AgBiSCl<sub>2</sub> (Cmcm), hole carriers; HSE06 + spin-orbit coupling; thermopower at 900 K for a doping level of 1e+18 cm⁻³ 746 μV/K; thermopower at 900 K for a doping level of 1e+19 cm⁻³ 548 μV/K; thermopower at 900 K for a doping level of 1e+20 cm⁻³ 352 μV/K; thermopower at 900 K for a doping level of 1e+21 cm⁻³ 169 μV/K
calcite-type AlBO<sub>3</sub>; r2SCAN; average on-site harmonic force constant for aluminum 296 N/m; average on-site harmonic force constant for boron 647 N/m; average on-site harmonic force constant for oxygen 394 N/m
MgZr<sub>4</sub>O<sub>9</sub> (C2/m), at a temperature of 300 K; r2SCAN; median mean free path Λ of thermal energy carriers 23 nm; thermal-conductivity-weighted median phonon group velocity 3.6 km/s; median lifetime of the phonons responsible for heat conduction 5.7 ps
PbZrO3 (P4mm), holes; r2SCAN + spin-orbit coupling; thermopower at 300 K for a doping level of 1e+18 cm⁻³ 509 μV/K; thermopower at 300 K for a doping level of 1e+19 cm⁻³ 313 μV/K; thermopower at 300 K for a doping level of 1e+20 cm⁻³ 134 μV/K; thermopower at 300 K for a doping level of 1e+21 cm⁻³ 40 μV/K
SbSe<sub>2</sub> (C2/m), conduction-band electrons; r2SCAN + spin-orbit coupling (remark: The undoped crystal's own electrons and holes change the coefficient by 10 μV/K or more up to 10¹⁸ per cm³ at 900 K, and the second set's often at heavier doping and lower temperature too. Those values hang on the gap, and on giving electrons and holes the same relaxation time. r2SCAN usually makes a gap too narrow. HSE06 gives these bands a gap of 1.14 eV); thermopower at 300 K for a doping level of 1e+18 cm⁻³ -412 μV/K; thermopower at 300 K for a doping level of 1e+19 cm⁻³ -221 μV/K; thermopower at 300 K for a doping level of 1e+20 cm⁻³ -88 μV/K; thermopower at 300 K for a doping level of 1e+21 cm⁻³ -37 μV/K
BaSe2F10 (C2/c); r2SCAN+rVV10; average Ba vibrational frequency ω<sub>av</sub> 94 1/cm; average Se vibrational frequency ω<sub>av</sub> 262 1/cm; average F vibrational frequency ω<sub>av</sub> 295 1/cm
Ba2Cu2Te2S (C2/m); r2SCAN+rVV10; specific heat capacity at constant volume c<sub>V</sub> (T = 298 K) 0.246 J/(g K)
BaAu2SnSeS3 (P1); r2SCAN and r2SCAN+rVV10 (remark: signs depend on the cell's orientation); r<sub>22</sub> 3.62 pm/V; r<sub>13</sub> -2.40 pm/V; r<sub>11</sub> 2.28 pm/V; r<sub>43</sub> -2.03 pm/V; r<sub>23</sub> 1.87 pm/V; r<sub>32</sub> -1.61 pm/V
benitoite (BaTiSi<sub>3</sub>O<sub>9</sub>), hole carriers; r2SCAN + spin-orbit coupling; thermopower at 600 K for a doping level of 1e+18 cm⁻³ 763 μV/K; thermopower at 600 K for a doping level of 1e+19 cm⁻³ 565 μV/K; thermopower at 600 K for a doping level of 1e+20 cm⁻³ 367 μV/K; thermopower at 600 K for a doping level of 1e+21 cm⁻³ 174 μV/K
NbIrSi (Pnma); HSE06 + spin-orbit coupling; intrinsic σ/τ along the a axis at 300 K 62 ×10¹⁸ per Ω m s; intrinsic σ/τ along the a axis at 600 K 61 ×10¹⁸ per Ω m s; intrinsic σ/τ along the a axis at 900 K 60 ×10¹⁸ per Ω m s; intrinsic electrical conductivity in the b direction divided by the relaxation time at 300 K 76 ×10¹⁸ per Ω m s; intrinsic electrical conductivity in the b direction divided by the relaxation time at 600 K 79 ×10¹⁸ per Ω m s; intrinsic electrical conductivity in the b direction divided by the relaxation time at 900 K 84 ×10¹⁸ per Ω m s
SrTiO<sub>3</sub> (P2<sub>1</sub>/m), at a temperature of 600 K; r2SCAN; a-axis κ<sub>ph</sub> within one 100 nm crystallite 1.9 W m-1 K-1; b-axis lattice thermal conductivity of a single 100 nm grain 3.3 W m-1 K-1; lattice thermal conductivity along the c axis within a single 100 nm grain 1.5 W m-1 K-1
AuAsS (Pca2<sub>1</sub>); r2SCAN+rVV10; average Au vibrational frequency ω<sub>av</sub> 103 1/cm; average As vibrational frequency ω<sub>av</sub> 181 1/cm; average S vibrational frequency ω<sub>av</sub> 269 1/cm